DFT results

crystal  case  functional  remark  ⁷⁵As nuclear quadrupole coupling constant [MHz]  asymmetry parameter η  site spin magnetisation (Voronoi-cell integration) [electrons]  local s-channel spin population (PAW-sphere projection) [electrons]  PAW-sphere p spin population of the atom [electrons]  Nd↑ − Nd↓ in the atom's PAW sphere [electrons]
GaAs  Ga_As–Zn_Ga complex, charge 0, spin 1/2, about Cs symmetry, nucleus: As with 4 Ga at 2.46 to 2.48 Å, 3.77 Å from the atom with the most spin, mean of 2 alike  HSE06  probably depends on the cell's size  22.8  0.45  0.030  0.001  0.016  0.001